r2SCAN+U+rVV10 predicts that a (0001) slab of rhombohedral copper oxide (Cu15O8) (space group R-3m) has a surface energy of 0.68 J/m².
r2SCAN+rVV10 predicts that the (331) surface of RhZnSb (space group F-43m) has a surface energy of 1.23 J/m².
r2SCAN gives the (112) surface of YAg2Ga (space group Pmma) a surface energy of 0.68 J/m².
r2SCAN+D4 predicts that a (001) slab of triclinic scandium tantalum sulfide (Sc3Ta2S10) (space group P-1) has a surface energy of 0.12 J/m².
r2SCAN predicts that a (101) slab of tetragonal molybdenum nickel germanide (Mo4NiGe3) (space group I4/mcm) (spin-unpolarized) has a surface energy of 1.84 J/m².
r2SCAN predicts that a (100) slab of orthorhombic OsScLaBaSiO3 (space group Pbcm) has a surface energy of 0.47 J/m².
r2SCAN+rVV10 gives a (001) slab of tetragonal sodium thorium iridium silicide (Na2Th2Ir5Si5) (space group P4/mmm) a surface energy of 0.27 J/m².
r2SCAN gives the (0001) surface of IrBi2 (space group P31m) a surface energy of 0.17 J/m².
r2SCAN predicts that a (11-23) slab of hexagonal Sc-Fe-Al compound Sc2Fe3Al (space group P63/mmc) has a surface energy of 1.92 J/m².
r2SCAN gives a (010) slab of monoclinic Bi2Ge2O7 (space group C2/m) a surface energy of 0.46 J/m².
r2SCAN gives a (201) slab of orthorhombic TaSi2P2SeS (space group Pnma) (remark: may be polar) a surface energy of 1.08 J/m².
r2SCAN+U gives the (101) surface of CuCoO2 (space group P42/mmc) a surface energy of 1.07 J/m².